| Compound | System | Method | Remark | Result |
|---|---|---|---|---|
| the reaction SiHCl3* → SiCl3* + H* on Si-terminated tetragonal MoSi2(112) precovered with 19.4 Mo per nm² | 1.24 nm² cell | harmonic transition-state theory on optB88-vdW//rev-vdW-DF2 | the same calculation in rev-vdW-DF2 missed its lab check on clean surfaces' barriers; an adsorbed state may be short-lived; it may split as it lands; the path may rise further; only an estimate, as no saddle converged; may be too fast, as any rise to the separated fragments isn't counted; further bonds break past the saddle | log10(k_f/s⁻¹) at 200 °C 8.9; log10(k_f/s⁻¹) at 300 °C 9.5; log10(k_f/s⁻¹) at 400 °C 9.9 |
| elementary step Si2H6* ⟶ SiH3SiH2* + H* on a Rh(211) surface precovered with hexafluoroacetylacetonate at 1.7 nm⁻² | 1.78 nm² cell, hfac: hexafluoroacetylacetonate | harmonic transition-state theory on r2SCAN+rVV10//rev-vdW-DF2 | the same calculation in rev-vdW-DF2 missed its lab check on clean surfaces' barriers; an adsorbed state may be short-lived; only a state on top of the layer, and a chemisorbed one may have been missed; it may split as it lands; the layer has a lower arrangement that the search missed; the search may have missed a lower arrangement of the layer; the saddle is mainly another motion than the bond's breaking; the slab's lower magnetic state isn't used | log10(k_f/s⁻¹) at 200 °C 10.9; log10(k_f/s⁻¹) at 300 °C 10.9; log10(k_f/s⁻¹) at 400 °C 10.9 |
| Ir(CH2CHCH2)2 + O → Ir(CH2CHCH2)(CH2CCH2) + OH reaction with all species adsorbed on Ir(111) | - | harmonic transition-state theory on rev-vdW-DF2 | this method missed its lab check on barriers | 200 °C forward rate constant per site at unit coverages, log10(k/s⁻¹) 1.9; 300 °C forward rate constant per site at unit coverages, log10(k/s⁻¹) 3.8; 400 °C forward rate constant per site at unit coverages, log10(k/s⁻¹) 5.2; common logarithm of the rate constant of the back reaction in s⁻¹ per site, at 300 °C and unit coverages 3.5 |
| reaction Ni(iPr-dad)2* → Ni(CH3CH(CH3)NCHCHNC(CH3)CH3)(iPr-dad)* + H* on Al/Ni-terminated NiAl(110) precovered with 8.5 H per nm² | 1.64 nm² cell, iPr-dad: 1,4-diisopropyl-1,4-diazabutadiene | harmonic transition-state theory on RPBE//rev-vdW-DF2 | may be too fast, as any rise to the separated fragments isn't counted; the reactant is unbound in this method, so this means little | log10(k_f/s⁻¹) at 200 °C -3.4; log10(k_f/s⁻¹) at 300 °C -0.7; log10(k_f/s⁻¹) at 400 °C 1.2 |
| reaction AlH2(MeCp)* → AlH2* + (MeCp)* on Al-terminated D023-ZrAl3(110) | - | harmonic transition-state theory on optB88-vdW//rev-vdW-DF2 | the same calculation in rev-vdW-DF2 missed its lab check on barriers | log10(k_f/s⁻¹) at 200 °C 6.9; log10(k_f/s⁻¹) at 300 °C 8.0; log10(k_f/s⁻¹) at 400 °C 8.8; common logarithm of the rate constant of the back reaction in s⁻¹ per site, at 300 °C and unit coverages 10.6; reactive sticking coefficient at 300 °C (log10) 0.0 |
| reaction Ru(acac)2(CO)2* + O* → Ru(acac)2(CO)* + CO2* on Ru(10-11) | acac: acetylacetonate | harmonic transition-state theory on rev-vdW-DF2 | this method missed its lab check on barriers; the barrier may be far too high, as the path may not begin at the reactant's lowest pose; only an estimate, as no saddle converged | 200 °C forward rate constant per site at unit coverages, log10(k/s⁻¹) -6.1; 300 °C forward rate constant per site at unit coverages, log10(k/s⁻¹) -2.6; 400 °C forward rate constant per site at unit coverages, log10(k/s⁻¹) -0.1; common logarithm of the rate constant of the back reaction in s⁻¹ per site, at 300 °C and unit coverages 1.0 |
| reaction Si2Cl6* → 2 SiCl3* on Si-terminated IrSi(011) (axes b < a < c) precovered with 7.6 Cl per nm² | surface cell area 1.57 nm² | harmonic transition-state theory on r2SCAN+rVV10//rev-vdW-DF2 | the same calculation in rev-vdW-DF2 missed its lab check on clean surfaces' barriers; the layer rearranges into a higher form than its reference, and a lower one may exist; only an estimate, as no saddle converged; may be too fast, as any rise to the separated fragments isn't counted | log10(k_f/s⁻¹) at 200 °C -29.4; log10(k_f/s⁻¹) at 300 °C -22.3; log10(k_f/s⁻¹) at 400 °C -17.3; log₁₀ of the reaction probability per gas-surface collision at 300 °C, without blocking by the layer -35.6 |
| Pt(111): cyclo[CH2CH2CH2CH2CH2CH]* → cyclo[CH2CH2CH2CH2CHCH]* + H* | - | harmonic transition-state theory on RPBE//rev-vdW-DF2 | - | log10(k_f/s⁻¹) at 200 °C 6.5; log10(k_f/s⁻¹) at 300 °C 7.7; log10(k_f/s⁻¹) at 400 °C 8.5; common logarithm of the rate constant of the back reaction in s⁻¹ per site, at 300 °C and unit coverages 5.3 |
| reaction Mo((CH3)3CN)2Cl2* → Mo(CH3C(CH2)(CH3)N)((CH3)3CN)Cl2* + H* on Mo(110) precovered with 3.4 C2H5 per nm² | surface cell area 1.75 nm² | harmonic transition-state theory on r2SCAN+rVV10//rev-vdW-DF2 | the same calculation in rev-vdW-DF2 missed its lab check on clean surfaces' barriers; it may split as it lands; may be too fast, as any rise to the separated fragments isn't counted | log10(k_f/s⁻¹) at 200 °C 8.4; log10(k_f/s⁻¹) at 300 °C 9.1; log10(k_f/s⁻¹) at 400 °C 9.6 |
| surface step SiH3N(CH3)2(ads) → N(CH3)2(ads) + SiH3(ads) on Co/Si-terminated CoSi(100) with a preadsorbed Cl coverage of 8.5 nm⁻² | surface cell area 1.17 nm² | harmonic transition-state theory on RPBE//rev-vdW-DF2 | the surface itself rearranges; the layer rearranges into a higher form than its reference, and a lower one may exist; a lower path, on which other bonds change too, may exist; only an estimate, as no saddle converged; may be too fast, as any rise to the separated fragments isn't counted; the reactant is unbound in this method, so this means little | log10(k_f/s⁻¹) at 200 °C -49.1; log10(k_f/s⁻¹) at 300 °C -39.0; log10(k_f/s⁻¹) at 400 °C -31.8 |
| reaction SiN(CH3)2* → N(CH3)2* + Si* on Ru/Si-terminated CsCl-type RuSi(110) precovered with 14.4 Si per nm² | surface cell area 0.97 nm² | harmonic transition-state theory on rev-vdW-DF2 | this method missed its lab check on clean surfaces' barriers; the surface itself rearranges | log10(k_f/s⁻¹) at 200 °C 3.9; log10(k_f/s⁻¹) at 300 °C 5.4; log10(k_f/s⁻¹) at 400 °C 6.4 |
| reaction cyclo[CH2CHCHCHCHCH]* → C6H6* + H* on Al/Ru-terminated RuAl(110) | - | harmonic transition-state theory on r2SCAN+rVV10//rev-vdW-DF2 | the same calculation in rev-vdW-DF2 missed its lab check on barriers; the slab's lower magnetic state isn't used | log10(k_f/s⁻¹) at 200 °C 8.0; log10(k_f/s⁻¹) at 300 °C 8.9; log10(k_f/s⁻¹) at 400 °C 9.6; common logarithm of the rate constant of the back reaction in s⁻¹ per site, at 300 °C and unit coverages 1.9 |
| H elimination from adsorbed COOH to adsorbed CO2 on Si-terminated ZrSi2(021) (lattice axes c < a < b) | - | harmonic transition-state theory on optB88-vdW//rev-vdW-DF2 | the same calculation in rev-vdW-DF2 missed its lab check on barriers | log10(k_f/s⁻¹) at 200 °C 6.9; log10(k_f/s⁻¹) at 300 °C 7.9; log10(k_f/s⁻¹) at 400 °C 8.5; common logarithm of the rate constant of the back reaction in s⁻¹ per site, at 300 °C and unit coverages 4.8 |
| the reaction Mo((CH3)3CN)(N(CH3)2)2* → Mo(N(CH3)2)2* + (CH3)3CN* on Si-terminated Mo5Si3(110) | - | harmonic transition-state theory on optB88-vdW//rev-vdW-DF2 | the same calculation in rev-vdW-DF2 missed its lab check on barriers; no saddle was found on the path | log10(k_f/s⁻¹) at 200 °C 9.1; log10(k_f/s⁻¹) at 300 °C 10.0; log10(k_f/s⁻¹) at 400 °C 10.5; common logarithm of the rate constant of the back reaction in s⁻¹ per site, at 300 °C and unit coverages 1.2 |